| Crystal | Space group | Case | Method | Remark | Result |
|---|---|---|---|---|---|
| hydroxylated monoclinic HfO2(001), with 7.6 bridging OH per nm², then modified (OH replaced by Cl: 1.9 per nm²) | - | recoil ejection of HfCl from the surface, HfCl launched as a whole with 20.37 eV along the outward normal, its Hf having 5 bonds to surface O and lying 2.25 Å below the outermost atom, 1.06 nm² surface cell, T = 0 K, single trajectory | r²SCAN molecular dynamics | may be off, as the trajectory didn't conserve energy well | ejection angle from the surface normal as the HfClO(OH) clears the surface 26 degrees; E_trans,∥(HfClO(OH)) on clearing the surface 0.69 eV; kinetic energy of the HfClO(OH) group about its centre of mass as it comes free 1.28 eV; instantaneous kinetic energy of the substrate atoms as the HfClO(OH) breaks clear 3.33 eV; max. displacement in the slab as the HfClO(OH) group gets clear 3.38 Å |
| Si3N4 on the polar faces of Al0.25Ga0.75N | - | N atom (bonded to 1 Al at 1.82 Å and 2 Ga at 1.85 to 1.87 Å; 3.6 Å from the defect's centre; 0.9 Å into the Al0.25Ga0.75N from the interface at the N face (000-1) of Al0.25Ga0.75N) at an N vacancy (charge +1; 2.3 Å into the amorphous Si3N4 from the interface at the N face (000-1) of Al0.25Ga0.75N) in a stack | r²SCAN ΔSCF on HSE06 geometries | atoms' shifts narrowly missed their lab check; one small model of the interface; includes a wider rearrangement of the stack; a bond of the stack has broken; a lower structure may be missing | N 1s core-level shift relative to the mean binding energy inside defect-free Al0.25Ga0.75N -1.31 eV |
| Sn diffusion along the Σ3 (111)[1-10] symmetric tilt grain boundary in bcc Mo | - | - | RPBE | the same calculation in r2SCAN missed its lab check | substitutional tin energy relative to the most stable tin state there 0.00 eV; energy of substitutional Sn paired with an Mo-site vacancy, relative to the lowest-energy Sn state there 0.90 eV; relative stability of the Sn interstitial/interstitialcy (energy above the lowest-energy Sn state there) 1.04 eV |
| wurtzite AlN | - | pair made of a vacant N site and an Y-on-Al substitution, charge 0, spin 1/2, about Cs symmetry, nucleus: Al with 3 N at 1.87 to 1.92 Å, 2.93 Å from the atom with the most spin | DD-PBE0 on HSE06 geometries | - | ²⁷Al nuclear quadrupole coupling constant (NQCC) 7.79 MHz; N↑ − N↓ in the atom's Voronoi cell 0.243 electrons |
| elementary step SiHI3* → SiI3* + H* on the Si-terminated (210) surface of HfSi (cell with b < c < a) | - | - | RPBE//rev-vdW-DF2 | an adsorbate has partly split; it probably has a faster way to split; only an estimate, as no saddle converged; further bonds break past the saddle | barrier height from the adsorbed reactant to the transition state 0.85 eV |
| wz-GaN:Zn,W with 12.5% Zn and 4.17% W as percentages of all cation sites | - | 0 GPa, one Ga40Zn6W2N48 quasirandom supercell, lowest of the unconstrained ferroelectric switching paths found, 48 formula units | HSE06 on r²SCAN+rVV10 geometries | not checked against measurements | polarization switching barrier 95.5 meV per formula unit |
| polar orthorhombic (Pca21) ZrO2 with Lu on 6.25% of the cation sites and compensating vacancies on 1.56% of the O sites | - | (001) film at 0% biaxial strain, one quasi-random Zr30Lu2O63 cell, uniform polarization reversal through the tetragonal structure | r²SCAN+rVV10 | - | transition-state cell volume normalised by the number of cation sites 34.16 Å3; theoretical band gap (at the transition state) 4.1 eV |
| zincblende InP | - | pair made of a P antisite on the In site and a Mg-on-In substitution, charge -1, C1 symmetry, local vibrational mode: the 4th highest of 14 found about its light atoms | r²SCAN | further local modes may be missing; may lie within the host's longitudinal optical band | fraction of the mode's kinetic energy localized on the defect's Mg atom 0.30; higher of the kinetic energy distribution (KED) fractions for the 2 phosphorus atoms 2.51 Å from the defect's magnesium 0.18; fraction of the mode's kinetic energy on a P atom 2.51 Å from the defect's Mg atom (smaller fraction of 2 such atoms) 0.13; mode KE fraction on one P (2.56 Å from defect Mg) 0.12; kinetic energy fraction of the mode localized on a P atom near the defect 0.03; angle between ⟨100⟩ and the displacement of the defect Mg atom 14 degrees |
| In-Ga-Zn oxide (amorphous, 1:1:4 metal atomic ratio) | - | O atom (bonded to 2 In and 2 Zn at 1.97 to 2.48 Å), quenched, defect-free, sample ID 6 | r²SCAN | such values missed their lab check; a learned potential made the glass | ¹⁷O quadrupole coupling constant (C_Q) 1.80 MHz; electric-field-gradient (EFG) asymmetry η 0.51 |
| bare TiN(100) | - | one impact of a neutral 5 eV Cl atom, incident along the normal, aimed at a point 0.1 Å from the highest Ti atom, on a line that passes 0.10 Å from Ti 0.2 Å below the top and 0.10 Å from N 2.2 Å below the top, slab at 0 K, depths below the host's highest atom, negative above it | r²SCAN molecular dynamics | one trajectory, not a mean | nearest-neighbor distance of the projectile at t = 1.3 fs 3.54 Å; nearest-neighbor distance of the projectile at t = 10.8 fs 2.89 Å; nearest-neighbor distance of the projectile at t = 20 fs 2.20 Å; nearest-neighbor distance of the projectile at t = 31.2 fs 1.65 Å; nearest-neighbor distance of the projectile at t = 39.2 fs 2.02 Å; nearest-neighbor distance of the projectile at t = 57 fs 3.07 Å |
| ligand redistribution RuH(O)F3(g) + BH3(g) → RuH2(O)F2(g) + BH2F(g) | - | - | ωB97X-D3(BJ) | a species has a lower, rearranged form | length of the first reactant's ruthenium–fluorine bond undergoing reaction 1.85 Å; MBO(Ru–F) for the reacting bond in the first reactant 0.79; Hirshfeld stockholder charge of the first reactant's ruthenium atom 0.88 e |
| an O vacancy with added N near the interface of amorphous Al2O3 on amorphous In3GaZn2O8 | - | 0.4 Å into the amorphous Al2O3 from interface 2 | HSE | one site in one model; a metastable level; the defect moves or rebonds away from this site; includes a wider rearrangement of the stack; this method missed its lab check | trap energy ET − EV for the +4/+3 transition, with respect to the a-In3GaZn2O8 valence band 1.96 eV; trap energy ET − EV for the +3/+2 transition, with respect to the a-In3GaZn2O8 valence band 0.94 eV |
| GaP | F-43m | interstitial H at the P core of the 30° Shockley partial, Burgers vector 1/6⟨112⟩, line along ⟨110⟩, glide plane (111), core structure: glide set, with its core atoms paired along the line, one defect per 15.4 Å of line | r²SCAN | this method missed its lab check in Si; includes the potential of a charged line, which depends on the cell | Eb to the dislocation (Eb > 0 attractive), EF at midgap, q_core = -1, q_bulk = +1 1.96 eV; defect–dislocation binding energy for q = +1, positive for attraction 0.31 eV; defect–dislocation binding energy for q = -1, positive for attraction 2.17 eV |
| elementary step SiH3N(CH3)2* → N(CH3)2* + SiH3* on the Si-terminated tetragonal WSi2(112) slab bearing 14.5 F per nm² | - | 1.24 nm² of surface per periodic cell | harmonic transition-state theory on RPBE//rev-vdW-DF2 | the surface itself rearranges; the layer rearranges into a higher form than its reference, and a lower one may exist; the layer has a lower arrangement that the search missed; the barrier may be too high, as the path starts above the reactants' lowest state; may include a further rebuilding of the surface; may be too fast, as any rise to the separated fragments isn't counted; the reactant is unbound in this method, so this means little | base-10 logarithm of the forward reaction rate constant in s⁻¹ at 200 °C -17.6; base-10 logarithm of the forward reaction rate constant in s⁻¹ at 300 °C -12.1; base-10 logarithm of the forward reaction rate constant in s⁻¹ at 400 °C -8.3 |
| transition state (TS) of Ir(CH2CHCH2)(CO)3 + SiH3N(CH3)2 → Ir(N(CH3)2)(CO)3 + SiH3CH2CHCH2, a gas-phase ligand exchange | - | on the singlet potential energy surface | ωB97X-D3(BJ) | - | r(Ir–C) for the bond being broken 2.28 Å; Mayer bond order (MBO) of the Ir–C bond being broken 0.62; r(Si–N) for the bond being broken 1.91 Å; Mayer bond order (MBO) of the Si–N bond being broken 0.70; distance between the Ir and N atoms of the bond being made 2.16 Å; Mayer bond index for the forming Ir-N bond 0.47 |
| conversion of [Ba(H2O)9]²⁺ to dissolved [Ba(HPO4)(H2O)7] in water with uptake of one HPO4²⁻ and loss of 2 H2O | - | ligand, in any protonation state: phosphate | LC-ωPBE-D3(BJ)/SMD//B3LYP-D4 with no outer waters | the same calculation in ωB97M-V/SMD missed its lab check; the method's mean absolute error on like measurements is 10.4 log units | binding constant expressed as log10 K at 25 °C 8.6 |
| MgO(100) at zero adsorbate coverage | - | reaction MgCl2(NMe3)2* + 2 H* (on O) → Mg vacancy holding 2 H + MgCl2(NMe3)2(g) at a top Mg atom (originally bonded to 5 O), simulation cell with a 1.41 nm² cross-section parallel to the surface | HSE06-D3(BJ)//r²SCAN+rVV10 | not checked against measurements; a state may be metastable | desorption energy of the volatile etch product 2.36 eV |
| NbSi2 | P6222 | O migration by the interstitial mechanism, in the slowest direction, along [001] | RPBE + harmonic transition-state theory on rescaled r²SCAN geometries and vibrations | not checked against measurements; reaching this path from the most stable site may cost more | log₁₀[D(100 °C)/(m² s⁻¹)] -16.2; log₁₀[D(400 °C)/(m² s⁻¹)] -11.9; log₁₀[D(800 °C)/(m² s⁻¹)] -9.9; effective activation energy of diffusivity, −kB d(ln D)/d(1/T), at 400 °C 0.72 eV; base-10 logarithm of the Arrhenius prefactor for diffusion in m²/s at 400 °C -6.5 |
| Cr-doped antipolar orthorhombic Pbca HfO2 with 12.5% Cr on the cation sites and 3.12% charge-compensating O vacancies on the O sites | - | unstressed, disorder represented by a single Hf28Cr4O62 quasirandom cell | r²SCAN+rVV10 | - | mean qB(Cr) 1.87 e; mean qB(Hf) 2.72 e; mean qB(O) -1.35 e |
| α-cristobalite SiO2(101) slab bearing 4.9 chlorine atoms per square nanometer | - | recoil ejection of Si from the surface, momentum imparted along the outward normal to Si lying 3.37 Å below the uppermost atom and held to the surface by 4 Si-O bonds, 1.63 nm² surface cell at 0 K | r²SCAN+rVV10 on r²SCAN geometries | not checked against measurements | frozen-geometry removal energy E_rem of neutral Si 21.63 eV |
| ZrCp(NMe2)3 adsorbed on Si(100)-(2×1), with one F on each dimer atom | - | not dissociated, surface concentration 0.85E14 cm-2 | r²SCAN+rVV10 | at best metastable, as a reacted form is lower in r2SCAN+rVV10 | min. d(Zr–F), adsorbate Zr to surface F 2.29 Å; min. d(N–Si), adsorbate N to surface Si 1.86 Å; largest change in Zr–N bond distance upon adsorption 0.329 Å; largest change in Zr–C bond distance upon adsorption -0.045 Å; largest change in C–N bond distance upon adsorption 0.039 Å |
| IrSi | Pnma | Au diffusion via vacancies, Si sublattice, paired with V_Si, lattice parameters b < a < c | PBEsol on r²SCAN geometries | the same calculation in r2SCAN missed its lab check | activation energy of diffusion at a fixed vacancy concentration 0.59 eV |
| one Ar atom on isolated single-layer h-BN with a tetravacancy of one N and its three neighbours, functionalized with 6 H atoms, one on each rim atom | - | at the transition state for permeation | r²SCAN+rVV10 | - | average in-plane outward relaxation of the nearest H atoms away from the guest 0.16 Å |
| intact O2 molecule in the interstitial space of amorphous In–Ga–Zn oxide (In/Ga/Zn = 1/1/2) | - | mean over near-void sites | r²SCAN | a learned potential made the glass; not checked against measurements, and a related check on crystals missed | effective U parameter (correlation energy) 0.04 eV |